Compound	Space group	Case	Functional	Remark	Result
single H trapped at an O vacancy in amorphous Ga–Zn–O with an Ga:Zn cation ratio of 1:1	-	averaged over 4 sites with Ga2Zn2 surroundings	DFT-HSE06	a learned potential made the glass; not checked against measurements; the RPA puts such levels lower in energy; some of its traps are shallow in r2SCAN, and may ionise in a larger cell	(+1/-1) thermodynamic transition level below the conduction band edge -0.33 eV; position of the +1/-1 charge-state transition below the conduction band bottom, once each charge state has taken any downhill hop -0.35 eV
amorphous In-Ga-Zn oxide (In:Ga:Zn = 1:2:1)	-	O atom (bonded to 2 In and 1 Ga; 3.76 Å from the defect) at an O vacancy (charge +2; the missing O was bonded to 1 In and 2 Ga; nearest metals In at 1.8 Å, Ga at 2.1 Å, Ga at 2.9 Å, Zn at 3.2 Å and Ga at 3.3 Å)	LAK on r2SCAN geometries	such values missed their lab check; a learned potential made the glass	nuclear quadrupole coupling constant C_Q of ¹⁷O 6.14 MHz
BCl3 adsorbed on bare β-Ga2O3(010)	-	coverage 0.73 per nm², intact	ωB97M-V//r2SCAN+rVV10	not checked against measurements; the surface is metastable, as it has a lower form; at best metastable, as a reacted form is lower in r2SCAN+rVV10	E$_{ads}$ (negative for stable adsorption) -2.47 eV
wurtzite gallium nitride	-	gallium-on-nitrogen antisite, charge +3, spin 1/2, about Cs symmetry, nucleus: Ga with 3 N at 1.89 Å, 3.38 Å from the atom with the most spin	r2SCAN on HSE06 geometries	this charge is never the stable one	⁶⁹Ga quadrupolar coupling constant C$_{Q}$ 86.6 MHz; spin density integrated over the atom's Voronoi cell 0.034 electrons
nickel monosilicide	#62	unsupported (010) film with a thickness of 1.84 nm, made, thickness: 11 atomic layers, adsorbate: O (ordered, top side only), coverage: 3.5 atoms/nm²	RPBE on rescaled r2SCAN geometries	not checked against measurements	energy of adsorption per oxygen atom from 1/2 O$_{2}$, negative when bound, neglecting zero-point vibrations -3.26 eV
free-standing α-Al$_{2}$O$_{3}$(11-20) thin film (corundum, R-3c, 6 cation layers)	-	Miller indices referred to a 4.8 × 4.8 × 13.0 Å cell, 5 H$_{2}$O adsorbed per 36 Å² surface cell on each side	one-shot HSE06 on r2SCAN+rVV10 orbitals and geometries	not checked against measurements; some molecules are loosely bound and turn easily; sensitive to the arrangement of H; the k-mesh can miss a band edge	electron affinity from the bulk CBM, averaged over both surfaces -0.01 eV
gas-phase dissociative ionization e⁻ + TiF4(py) → TiF4⁺ + pyridine + 2 e⁻	-	py: pyridine	B2GP-PLYP-D3(BJ)//ωB97X-D3(BJ)	not checked against measurements	thermochemical threshold E$_{th}$(0 K) 15.31 eV
gas-phase ion-pair formation e⁻ + Hguan → CH3CHNC(N(CH3)2)NHCH(CH3)2⁺ + CH3⁻ + e⁻	-	parent molecule: N,N'-diisopropyl-N'',N''-dimethylguanidine	PBE0-D3(BJ)//ωB97X-D3(BJ)	not checked against measurements	thermochemical threshold E$_{th}$(0 K) 7.82 eV
amorphous multicomponent oxide with In, Ga and Zn cations in a mole ratio of 1:3:6	-	O atom (bonded to 4 Zn; 3.38 Å from the defect) at an O vacancy (charge +2; the missing O was bonded to 1 Ga and 3 Zn; nearest metals Zn at 1.9 Å, Zn at 2.4 Å, Ga at 2.8 Å, Zn at 3.0 Å and Zn at 3.1 Å)	DFT-r2SCAN	not checked against measurements; a learned potential made the glass; without the cell's charged background, about 0.2 eV higher per unit of positive charge; with the core hole its sign may differ	initial-state O 1s core-level binding energy shift relative to the O average in the defect-free film 0.41 eV; ΔE$_{B}$(O 1s, initial state) with respect to the same site in the defect-free cell 0.24 eV
reaction MgCl(g) + e⁻ → Mg⁺(g) + Cl⁻(g) + e⁻	-	-	PBE0-D3(BJ)//ωB97X-D3(BJ)	not checked against measurements	thermochemical threshold E$_{th}$(0 K) 7.35 eV
isolated slab with 8 metal-atom layers built from bulk ferroelectric Pca21 HfO$_{2}$ in the (101) orientation	-	P ∥ c, Cl⁻(ads) on the P+ face and H⁺(ads) on the P− face, 1 of each per 36 Å² cell	r2SCAN+rVV10	the same calculation in HSE06 missed its lab check; sensitive to the arrangement of H; the k-mesh can miss a band edge	depth of the bulk valence band maximum below the vacuum level of the positive polar face 7.50 eV; ionization energy from the bulk VBM at the negative polar surface 6.12 eV
loss of H⁻ from ZrH$_{2}$F$_{2}$ on gas-phase electron attachment to leave neutral ZrHF$_{2}$	-	-	CCSD(T)//ωB97X-D3(BJ)	not checked against measurements	thermochemical threshold E$_{th}$(0 K) 2.43 eV